Formula  Symmetry  Case  measured  Method  Remark  Result
VMoGe4  Cmmm  1 + 1 superlattice  -  HSE06  -  volume 14.6 Å³/atom
L21 AlCo2Fe  -  -  saturation moment per atom = 1.23 μB (L2_1)  WC  -  magnetic moment 1.24 μB/atom
InAuAgBa2  Pmmm  1 + 1 superlattice  -  r2SCAN  -  formation energy -0.56 eV/atom
Fe3AlSi2  P4/mmm  -  -  PET-OMat-S (machine-learned potential)  -  bulk modulus 211 GPa
Mn10FeCo  Cmmm  1 + 1 superlattice  -  MACE-MPA-0 (machine-learned potential)  -  formation energy -0.02 eV/atom
Ni2AsSe2  -  free-standing 2D crystal  -  r2SCAN  doubtful: it includes the strain energy of another functional's geometry  formation energy -0.31 eV/atom
Co3MoTi4  P4/mmm  -  -  MS-B86bl  doubtful: it includes the strain energy of another functional's geometry  formation energy -0.31 eV/atom
GaAlNi2Pd2Pt2  Pmmm  2 + 2 superlattice  -  PBEsol  -  density 12.72 g/cm³; mean distance to the nearest neighbour 2.623 Å; lattice constant a 3.569 Å; lattice constant b 3.861 Å; lattice constant c 15.48 Å; mean distance from Ga to its 12 nearest neighbours 2.671 Å
HfSSe  -  free-standing 2D crystal, two layers, turned 180°, Se over Hf  -  GLLB-SC  -  computed smallest direct gap 2.493 eV
silver gallium disulfide  P3m1  -  AgGaS2 (I-42d): formation enthalpy = -302.8 kJ/mol (298 K, EMF)  HSE06  -  formation energy -0.48 eV/atom
ZnMgBa2N  P4/mmm  -  -  BLYP+SOC  -  density of states within about 0.4 eV of the Fermi level 0.663 states/eV per atom
Zn2GdSiGe  P4/mmm  1 + 1 superlattice  -  PBEsol  -  density of states within about 0.4 eV of the Fermi level 0.600 states/eV per atom; spin polarisation near the Fermi level -47.25 %; largest spin moment on one atom 6.744 μB